A Ge atom occupying a C lattice site (Ge$_\text{C}$) (next to 3 Nb and 3 V) in VNb$_{4}$TaC$_{3}$ (space group P3m1) (site fraction 1/12) was studied in HSE03, where its mean density of states in a window of roughly ±0.4 eV centred on E$_{F}$ equals 0.408 states/eV per atom.
Within r²SCAN, Mg2Co3CuO6 (space group Pm) (remark: not the ground state; doubtful) is found to have a mean density of states in a window of roughly ±0.4 eV centred on E$_{F}$ of 0.391 states/eV per atom.
Ge substituting for Ga (14-fold site) in YRuGa3 (space group Pm-3m) (1 in 18) was studied in HSE06, where its mean density of states in a window of roughly ±0.4 eV centred on E$_{F}$ equals 0.318 states/eV per atom.
Within r²SCAN, a Ti atom occupying a Zr lattice site (TiZr) (site 3 of 3) in Zr$_{6}$Hf$_{2}$CN$_{7}$ (space group P$\bar{1}$) (site fraction 1/12) is found to have a mean density of states in a window of roughly ±0.4 eV centred on E$_{F}$ of 0.315 states/eV per atom.